Formula & Space group & Method & Mean interband ε2 from 800 to 2500 nm \\
\hline
CaLaAgZn & F-43m & r2SCAN meta-GGA & 25 \\
Ta$_{2}$PdSe$_{4}$S$_{2}$ & C2/m & r²SCAN+rVV10 & 4.9 \\
Sc$_{2}$Pd$_{2}$Sn & R$\bar{3}$m & r2SCAN meta-GGA & 31 \\
Hf$_{2}$Pt$_{9}$Bi & P4/mmm & r2SCAN meta-GGA & 25 \\
Zr$_{5}$Ga$_{2}$Bi & I4/mcm & r2SCAN meta-GGA & 31 \\
ErMo$_{2}$Al$_{4}$ & I4/mmm & r2SCAN meta-GGA & 32 \\
BaAg$_{3}$Sb$_{2}$ & P$\bar{3}$m1 & r²SCAN+rVV10 & 12 \\
SrAuSn & C2/m & r2SCAN meta-GGA & 20 \\
GdAu2Si2 & I4/mmm & r2SCAN meta-GGA & 25 \\
MgFeRh4Al2 & P4/mmm & r2SCAN meta-GGA & 25 \\
La$_{3}$Ir$_{2}$Pt$_{2}$Ge$_{4}$ & Immm & r2SCAN meta-GGA & 26 \\
Rh$_{4}$Cu$_{3}$ & I4/mmm & r2SCAN meta-GGA & 79 \\
Ru$_{2}$GeP & P2$_{1}$/c & r2SCAN meta-GGA & 23 \\
Ba$_{5}$SnI$_{4}$ & I4/m & r²SCAN+rVV10 & 3.6 \\
MnCo$_{5}$ & Cmmm & r2SCAN meta-GGA & 25 \\
Ba$_{2}$AgAu$_{6}$Ga & R$\bar{3}$m & r2SCAN meta-GGA & 27 \\
LaIr$_{2}$GaSn & P4/nmm & r2SCAN meta-GGA & 26 \\
La$_{3}$Rh$_{4}$In$_{2}$ & C2/m & r2SCAN meta-GGA & 33 \\
WPdPt$_{4}$ & Pmmm & r2SCAN meta-GGA & 63 \\
Zr$_{3}$P & Pnma & r2SCAN meta-GGA & 37 \\
MgHfCu2 & P4/mmm & r2SCAN meta-GGA & 25 \\
Y$_{2}$CoAuAl$_{4}$ & Amm2 & r2SCAN meta-GGA & 24 \\
Ag$_{6}$AlSb & P4/mmm & r2SCAN meta-GGA & 46 \\
MgRuSn & P4/nmm & r2SCAN meta-GGA & 26 \\
HfNb2Si & Cmcm & r2SCAN meta-GGA & 36 \\
Nd2Zn3Ge6 & Cmcm & r2SCAN meta-GGA & 27 \\
SrAu$_{8}$Zn$_{4}$ & I4/mmm & r2SCAN meta-GGA & 54 \\
Sr$_{2}$Zn$_{4}$Sn$_{3}$Bi & P$\bar{4}$m2 & r2SCAN meta-GGA & 16 \\
Nb$_{4}$CoNi & P4/mcc & r2SCAN meta-GGA & 63 \\
Ca2Ag2Zn & P4/mbm & r2SCAN meta-GGA & 32 \\
Sc$_{4}$MgPd$_{3}$ & P4/mmm & r2SCAN meta-GGA & 27 \\
Ag2MgAlSe4 & I-4 & r²SCAN+rVV10 & 5.4 \\